Calculated properties

Q: What does PET-OMat, by classical dynamics give for rhombohedral Ta$_4$GdC$_5$ in R$\bar{3}$m (element: C, temperature: 2000, vacancies: 2) (remark: an upper limit)?
A: The log₁₀ of the carbon self-diffusion coefficient (or its upper limit) from molecular dynamics with a universal machine-learning potential at 2000 K with 2% of C sites vacant is -8.18 cm²/s.